First-principles data

crystal  symmetry  system  theory  result
LuCo3NiB  P6/mmm  -  r²SCAN+rVV10  volume 11.7 Å³/atom
tetragonal SrWO4  -  carriers: holes  HSE06  hole mass in HSE06, in the lightest direction 2.80 mₑ; hole mass in HSE06, in the heaviest direction 10.12 mₑ; assured density-of-states mass of the holes in HSE06 3.12 mₑ; complexity factor of the holes in HSE06 1.0; assured complexity factor of the holes in HSE06 1.0; least vertical distance from the holes' band to the next, near its edge, in HSE06 0.03 eV
Ba4Zn  I4/mmm  -  r²SCAN+rVV10  volume 50.8 Å³/atom
MnVO4  Cmcm  -  r²SCAN+U  density 3.99 g/cm³; energy above competing phases 29 meV/atom
orthorhombic SrNbO3  -  S interstitial  r2SCAN  volume that one added S atom takes up 15.7 Å³; change of the cell's net moment with one S atom added 0.05 μB
SrCaMgP2  Cmc21  H interstitial  r²SCAN+rVV10, against HSE06's band edges  defect's deepest level, from the nearer band edge 0.80 eV; defect's donor level, below the conduction-band bottom 0.80 eV; defect's acceptor level, above the valence-band top 0.96 eV; formation energy of interstitial H⁺ at the valence-band top 0.27 eV
ScGaO3  C2/m  (100) surface  r2SCAN  ionization potential 6.74 eV
Nb3Ir5  Amm2  -  r2SCAN  shear modulus 143 GPa; Young's modulus 368 GPa
Ca3Pt2  R-3  -  r2SCAN  volume 25.0 Å³/atom
AgHg2AlS4  I-42m  Co replacing Al  the study of a defect (r²SCAN, against HSE06's band edges)  defect's formation energy in mid-gap, under the growth that favours it 0.79 eV
LiSr2NiN2  Pmmm  -  r2SCAN  magnetic moment 0.00 μB/atom
CuPdS2  Pmna  -  r²SCAN+rVV10  magnetic moment 0.00 μB/atom
ferroelectric LiNbO3  R3c  -  r2SCAN  depth of the self-trapped hole's level 2.10 eV; hole self-trapping energy 0.728 eV
MgAg3Al  P21/c  -  r2SCAN  bulk modulus 91 GPa
Sr4SnN4  P-1  -  r2SCAN  bulk modulus 74 GPa
TiFeCoAl  F-43m  -  r²SCAN+rVV10  magnetic moment 0.00 μB/atom